{"formula": "TiPdPt", "sg": "Pnma", "xc": "DFT (r2SCAN)", "wavelength (dip in reflectance) [nm]": 490, "reflectance (dip in reflectance) [%]": 51}
{"formula": "Ba2CoCuN", "sg": "P4/mmm, no. 123", "xc": "DFT (r2SCAN)", "wavelength (dip in reflectance) [nm]": 700, "reflectance (dip in reflectance) [%]": 33}